First-principles data

| compound | symmetry | system | method | remark | result |
|---|---|---|---|---|---|
| H transfer from adsorbed Mo(N(CH3)2)4 to the surface to form Mo(CH3NCH2)(N(CH3)2)3* + H* on Mo(110) already covered with 14.3 Zn atoms/nm² | - | A = 1.75 nm² | rev-vdW-DF2 | this method missed its lab check on clean surfaces' barriers; the barrier may be too high, as the path starts above the reactants' lowest state | activation barrier from the adsorbed reactant 1.48 eV; energy of the transition state relative to the gas-phase reactant 0.51 eV |
| baddeleyite (ZrO2) | - | C_O–Si_Zr pair, energetically preferred configuration in each charge state | r²SCAN | not checked against measurements | relaxation volume (charge -2, Fermi level at the valence band top) 12.5 Å³; relaxation volume (charge -2, Fermi level at the conduction band bottom) 12.3 Å³; slope of the formation energy with tensile biaxial strain in the (001) plane (charge -2, Fermi level at the valence band top) -16 meV/%; slope of the formation energy with tensile strain under uniaxial stress along [100] (charge -2, Fermi level at the valence band top) -128 meV/% |
| a single Co adatom on Rh(110) | - | - | r2SCAN+rVV10 | this method missed its lab check on metal adatoms; the slab's magnetism may be an artefact | adsorption energy from the free atom (negative if bound) -4.551 eV |
| amorphous ternary oxide containing gallium and zinc in a mole ratio of 1 to 2 | - | O atom (neighbours Zn at 1.81 Å (which has 3 O), Ga at 1.86 Å (4 O), Zn at 1.99 Å (4 O); 2.44 Å from the defect) at an O vacancy (charge +2; the missing O was bonded to 1 Ga and 3 Zn; nearest metals Ga at 2.1 Å, Zn at 2.4 Å, Zn at 2.4 Å, Zn at 2.6 Å and Zn at 3.3 Å) | r2SCAN with half a core hole | such values missed their lab check; a learned potential made the glass; includes a lasting rearrangement of the glass | shift of the onset of the O K-edge absorption (relative to the same atom without the defect) -0.98 eV; shift of the centroid of the O K-edge absorption (relative to the same atom without the defect) -0.08 eV |
| CuAl2 | I4/mcm | Sc_Al, rich limits from the elemental reference phases or the onset of spontaneous vacancy formation, neglecting secondary compound phases | PBEsol on r2SCAN geometries | not checked against measurements | solution energy (Cu-rich, Sc from bulk Sc) -0.95 eV; solution energy (Al-rich, Sc from bulk Sc) -0.69 eV |
| bixbyite In2O3 | Ia-3 | Ge on In's site next to N on O's site, charge +3, C1 symmetry, local vibrational mode: the highest of 2, mainly a stretch of O-N | r²SCAN | - | share of the mode's kinetic energy (on the defect's N) 0.52; share of the mode's kinetic energy (on an O 1.36 Å from the defect's N) 0.48; angle of the motion from a ⟨111⟩ direction (for the defect's N) 12 degrees |
| amorphous ternary oxide containing indium and gallium in a mole ratio of 1 to 2 | - | O atom (bonded to 2 In and 1 Ga; 3.44 Å from the defect) at an O vacancy holding one H (charge -1; as H on metal; the missing O was bonded to 2 In and 1 Ga; nearest metals In at 1.9 Å, In at 1.9 Å, Ga at 1.9 Å, In at 3.3 Å and Ga at 3.5 Å) | r²SCAN | not checked against measurements; a learned potential made the glass; metals trap two of the electrons, and in HSE06 such forms are almost never as stable as charge +1; without the cell's charged background, about 0.2 eV higher per unit of positive charge; with the core hole its sign may differ | initial-state O 1s binding-energy shift (relative to its element's mean in the defect-free film) -0.49 eV; initial-state O 1s binding-energy shift (relative to the same atom without the defect) -0.35 eV |
| amorphous ternary oxide containing indium and gallium in a mole ratio of 2 to 1 | - | O atom (bonded to 4 In; to 3 In without the defect; 3.80 Å from the defect) at an O vacancy with one H 2.6 Å away (charge -1; as H on metal; the missing O was bonded to 3 In and 1 Ga; the metals nearest to the vacant site are In at 1.7 Å, Ga at 2.2 Å, In at 2.2 Å, Ga at 2.5 Å and Ga at 3.5 Å) | LAK on r2SCAN geometries | such values missed their lab check; a learned potential made the glass; metals trap two of the electrons, and in HSE06 such forms are almost never as stable as charge +1 | quadrupole coupling C_Q of ¹⁷O 3.07 MHz |
| amorphous ternary oxide containing gallium and zinc in a mole ratio of 1 to 1 | - | Ga atom (bonded to 4 O; 3.58 Å from the defect) at an O vacancy (charge 0; the missing O was bonded to 2 Ga and 1 Zn; nearest metals Ga at 1.5 Å, Ga at 1.6 Å, Zn at 2.3 Å, Zn at 3.3 Å and Ga at 3.6 Å) | r²SCAN | such values missed their lab check; a learned potential made the glass | quadrupole coupling C_Q of ⁷¹Ga 11.1 MHz; field-gradient asymmetry η 0.89 |
| SiH2I2(ad) → SiHI2(ad) + H(ad) on Ni/Si-terminated NiSi(111) precovered with PF3 at 2.6 × 10¹⁴ cm⁻² | - | A = 1.16 nm² | optB88-vdW//rev-vdW-DF2 | the same calculation in rev-vdW-DF2 missed its lab check on clean surfaces' barriers; it may split as it lands; the barrier may be too high, as the path starts above the reactants' lowest state; the layer rearranges into a higher form than its reference, and a lower one may exist | activation barrier from the adsorbed reactant 0.62 eV |
| zinc-blende SiGe | F-43m | Ga on Si's site next to a vacancy of Si, an ordered alloy, charge 0, spin 1/2, about C1 symmetry, nucleus: Ge with 3 Si at 2.40 to 2.41 Å, with the most spin | r2SCAN on HSE06 geometries | the isotropic part lacks core polarization | isotropic ⁷³Ge hyperfine coupling a -126 MHz; axial ⁷³Ge hyperfine coupling b (A∥ = a + 2b) -18.3 MHz |
| bare (100)-oriented germanium surface with asymmetric dimers in a primitive (2×2) pattern | - | F atom (bonded to Ge of the surface; one of 3 alike) of reacted ClF3 (split into Cl (on Ge) and 3 × F (on Ge)), adsorption density 0.78 nm⁻² | r2SCAN ΔSCF on r2SCAN+rVV10 geometries | not checked against measurements; other products may be lower | core-level F 1s binding-energy shift (relative to F bonded to Cl in gaseous ClF3, a mean over 3 such atoms) -4.37 eV; initial-state part of the F 1s shift (relative to F bonded to Cl in gaseous ClF3, a mean over 3 such atoms) -2.38 eV; final-state (screening) part of the F 1s shift (relative to F bonded to Cl in gaseous ClF3, a mean over 3 such atoms) -1.99 eV |
| 4H-SiC | - | Mg_Si–O_C pair, 4H polytype, charge -1, spin 1/2, on the hexagonal site of C and the quasi-cubic site of Si, about Cs symmetry, nucleus: C with 4 Si at 1.88 to 1.89 Å, 4.45 Å from the atom with the most spin, mean of 2 alike | HSE | - | isotropic ¹³C hyperfine coupling a 23.8 MHz; axial ¹³C hyperfine coupling b (A∥ = a + 2b) 1.69 MHz; net spin on the atom (in its Voronoi cell) 0.018 electrons; net s spin on the atom (in its PAW sphere) 0.003 electrons; net p spin on the atom (in its PAW sphere) 0.009 electrons |
| inward hopping of H at the Ru (10-10) facet | - | H adlayer of 14.4 atoms nm⁻² (10 per cell), least tightly bound atom moving from its most stable site up to 2.15 Å deep into the most stable site between 2.15 and 4.3 Å deep, others staying on the surface, no tunneling | r2SCAN+rVV10 + harmonic transition-state theory on rescaled rev-vdW-DF2 geometries and vibrations | not checked against measurements | log10 of the rate constant in s⁻¹ (200 °C) 4.6; log10 of the rate constant in s⁻¹ (300 °C) 6.1; log10 of the rate constant in s⁻¹ (400 °C) 7.1 |
| wurtzite GaN | P63mc | Mn on Ga's site next to O on N's site, in its lowest form at each charge | HSE | not checked against measurements | transition level above the valence band top at a hydrostatic volume change of -1.5% (+1/0) 1.125 eV; transition level above the valence band top at a hydrostatic volume change of +1.5% (+1/0) 1.046 eV; transition level above the valence band top at -2% biaxial strain in the (001) plane (+1/0) 0.980 eV; transition level above the valence band top at +2% biaxial strain in the (001) plane (+1/0) 1.040 eV; transition level above the valence band top at -1% strain under uniaxial stress along [100] in the most favourable orientation (+1/0) 1.033 eV; transition level above the valence band top at +1% strain under uniaxial stress along [100] in the most favourable orientation (+1/0) 1.075 eV |
| gaseous MnOCl2 | - | name: dichlorooxomanganese | binary-encounter-Bethe (BEB) theory on G0W0 levels//ωB97X-D3(BJ) | not checked against measurements | total electron-impact ionization cross section at 100 eV 10.9 Å²; total electron-impact ionization cross section at 200 eV 9.08 Å²; total electron-impact ionization cross section at 500 eV 5.57 Å²; total electron-impact ionization cross section at 1000 eV 3.45 Å² |
| polar o-ZrO2 co-doped on the cation sublattice with La (12.5%) and Mo (6.25%) | - | zero external stress, single Zr26La4Mo2O64 SQS cell, concerted ferroelectric switching via tetragonal geometry | LDA | the same calculation in r2SCAN+rVV10 missed its lab check; probably an upper bound; the tetragonal structure is distorted; real films switch at far lower fields | intrinsic coercive field from the path's steepest slope (forward) 9.5 MV/cm; intrinsic coercive field from the path's steepest slope (backward) 12.4 MV/cm |
| clean 2×1-reconstructed Si(001) surface | - | band of the antisymmetric Ge-H stretch of GeH2 bonded to two Ge (mixed with the antisymmetric Ge-H stretch of GeH2 bonded to Ge; one mode per cell) at the reacting site after the step Ge2H6(g) → Ge2H5* + H* (at the two atoms of one dimer (bare Si and bare Ge)), simulation cell of 2.4 nm² | GGA-PBEsol | not checked against measurements; the product may have lower forms; rough, from few k-points | infrared intensity (per cell, summed over both in-plane directions) 40 km/mol |
| Au | Fm-3m | cleavage along a (111) plane doped with Ni at Au sites, Ni areal density 3.39 nm⁻², i.e. 1 per 4 in-plane primitive cells, uncharged cell, interlayer spacing 2.38 Å at the cut | r2SCAN+rVV10 on r2SCAN geometries | the same calculation in r2SCAN missed its lab check | change in the relaxed work of separation per Ni atom (its segregation energy from the crystal to the new surface, negative if it embrittles) 0.41 eV; relative change in the relaxed work of separation (from the pure crystal's) 9.1 % |
| distorted, bare (100) slab of cubic TaN | - | Si atom (bonded to H and 3 Cl, and to Ta of the surface) of intact adsorbed SiHCl3, adsorption density 0.65 nm⁻² | r2SCAN ΔSCF on r2SCAN+rVV10 geometries | its lab check passed, but had no case like this; the thin slab distorts; the surface is metastable, as it has a lower form; partly dissociated, with a bond stretched by over 18%; the slab is probably too thin, so it may be 0.4 eV off; at best metastable, as a reacted form is lower | core-level Si 2p3/2 binding energy (from the Fermi level, calibrated to one measured line) 101.26 eV |
| α-Al2O3 | R-3c | Fe_i, +3 charge state with 1 unpaired e⁻ | HSE | - | on-site force constant of Fe (softest direction) 38.5 eV/Å²; on-site force constant of Fe (intermediate direction) 40.4 eV/Å²; on-site force constant of Fe (stiffest direction) 48.3 eV/Å² |
| isolated Ti adatom on the bare NiAl(110) surface | - | - | transition-state theory on rev-vdW-DF2 with r2SCAN+rVV10's prefactor | the same calculation in r2SCAN+rVV10 missed its lab check on barriers | rate per path of hopping in the easiest direction (25 °C) 130000 s⁻¹; rate per path of hopping in the easiest direction (100 °C) 5e+06 s⁻¹; rate per path of hopping in the easiest direction (250 °C) 3.1e+08 s⁻¹; rate per path of hopping in the easiest direction (400 °C) 3e+09 s⁻¹ |
| gaseous AsH2(OiPr) | - | name: isopropoxyarsine | binary-encounter-Bethe (BEB) theory on G0W0 levels//ωB97X-D3(BJ) | not checked against measurements | total electron-impact ionization cross section at 100 eV 14.6 Å²; total electron-impact ionization cross section at 200 eV 11.5 Å²; total electron-impact ionization cross section at 500 eV 6.70 Å²; total electron-impact ionization cross section at 1000 eV 4.05 Å² |
| amorphous ternary oxide containing indium and zinc in a mole ratio of 1 to 1 | - | O atom (bonded to 3 In and 2 Zn; 3.52 Å from the defect) at interstitial H (charge +1; as a hydroxyl; nearest metals Zn at 2.5 Å, Zn at 2.5 Å, Zn at 2.5 Å, In at 2.7 Å and In at 2.8 Å) | HSE06 on r2SCAN geometries | such values missed their lab check; a learned potential made the glass; includes a lasting rearrangement of the glass | quadrupole coupling C_Q of ¹⁷O 1.16 MHz |